At the r²SCAN+rVV10 shifted to the HSE06 gap level, C10H11NO4 (space group P-1) shows a long-wavelength refractive index of 1.76, an ε∞ of 3.09, a refractive index at 589 nm of 1.82, a static electronic birefringence of 0.384, a birefringence (λ = 589 nm) of 0.464 and an Abbe number of 16.

According to r²SCAN shifted to the HSE06 gap + SOC, Cs2TlSbCl6 (space group Fm-3m) has a long-wavelength refractive index of 2.10, an ε∞ of 4.43, a refractive index at 589 nm of 2.34, an E_onset (direct absorption, α = 1/μm) of 1.36 eV, a computed absorption edge offset above Eg of 0.14 eV and an E_onset (direct absorption, α = 10/μm) of 2.62 eV.